DFT results

Sn₂SrS₃ in P3̄m1
functional: r2SCAN
formation energy: -1.04 eV per atom

AlSr₃O₄F in I4/mcm
functional: r²SCAN+rVV10
formation energy: -3.42 eV per atom

Ra3ClF5 in R3m
functional: r2SCAN
formation energy: -3.83 eV per atom

VMgNaO₄ in Cmcm
functional: r2SCAN
formation energy: -2.66 eV per atom

Y₅I in P3̄m1
functional: r2SCAN
formation energy: -0.27 eV per atom

Al₄Si₂C₅ in R3̄m
functional: r2SCAN
formation energy: -0.18 eV per atom

CdTeO4 in P21/c
functional: r²SCAN+rVV10
formation energy: -1.24 eV per atom

NdRbTe₄ in P4/nbm
functional: r²SCAN+rVV10
formation energy: -1.15 eV per atom